Q: What does r2SCAN+rVV10 give for Tl2Bi2USe6 (#12)?
A: The electron mass (at 11° from [101]) is 5.6 m_e, the electron mass (along b) is 9.9 m_e and the electron mass (at 5° from [10−1]) is 14 m_e.

Task: estimate the r2SCAN result for K4OsO5 (C2).
Answer: electron mass (along b) 5.9 m_e

Task: estimate the r2SCAN+rVV10 result for C12H16O2 (#14).
Answer: electron mass (at 12° from a) 1.6 m_e, electron mass (at 12° from the normal to the ab plane) 5.7 m_e and electron mass (along b) 6.9 m_e

Task: estimate the r2SCAN+rVV10 result for C8H12CuN6O4 (P-1).
Answer: electron mass (along a) 9.7 m_e

Task: estimate the r2SCAN result for SrYAgSe2S (#63).
Answer: electron mass (along a) 0.42 m_e, electron mass (along b) 0.80 m_e and electron mass (along c) 1.1 m_e

Task: estimate the r2SCAN+rVV10 result for Fr2CaBr2Cl2 (I4/mmm).
Answer: electron mass (in the ab plane) 0.35 m_e and electron mass (along c) 0.37 m_e

Task: estimate the r2SCAN result for YIn(BO3)2 (#148).
Answer: electron mass (in the ab plane) 0.55 m_e and electron mass (along c) 0.80 m_e

Q: What does r2SCAN+U give for K2TlUBr8 (#10)?
A: The electron mass (along b) is 1.5 m_e and the electron mass (at 4° from [101]) is 4.4 m_e.

Q: What does r2SCAN+U give for LiMgMoF6 (#163)?
A: The electron mass (in the ab plane) is 33 m_e.

Q: What does r2SCAN+rVV10 give for K3PmSb2Te6 (#12)?
A: The electron mass (along b) is 0.36 m_e, the electron mass (along a) is 0.38 m_e and the electron mass (normal to the ab plane) is 3.8 m_e.

Task: estimate the r2SCAN+rVV10 result for CdNpO2(TeO3)2 (#12).
Answer: electron mass (along b) 1.5 m_e

Task: estimate the r2SCAN+rVV10 result for TlCuOsCl6 (#5).
Answer: electron mass (at 19° from the normal to the ab plane) 4.8 m_e, electron mass (at 19° from a) 7.3 m_e and electron mass (along b) 9.0 m_e

Q: What does r2SCAN give for Ag2HgCl2F2 (#12)?
A: The electron mass (along b) is 0.34 m_e, the electron mass (at 2° from c) is 0.37 m_e and the electron mass (at 2° from the normal to the bc plane) is 0.40 m_e.

Task: estimate the r2SCAN+rVV10 result for C17H18O4 (Cc).
Answer: electron mass (along b) 1.0 m_e and electron mass (along c) 8.0 m_e

Q: What does r2SCAN give for Na9ScMo6O24 (#148)?
A: The electron mass (in the ab plane) is 19 m_e and the electron mass (along c) is 34 m_e.

Task: estimate the r2SCAN result for CaRhTeO6 (#149).
Answer: electron mass (in the ab plane) 6.6 m_e and electron mass (along c) 30 m_e